Compound; Symmetry; Case; Method; Remark; on-site IFC of Si (softest axis) [eV/Å²]; Si self-force constant in the principal direction of intermediate stiffness [eV/Å²]; on-site spring constant k_max of silicon in the direction of greatest stiffness [eV/Å²]
boron nitride; F-43m; Si interstitial, charge +2; HSE; from a small supercell, whose images affect the defect strongly; 42.1; 46.9; 50.4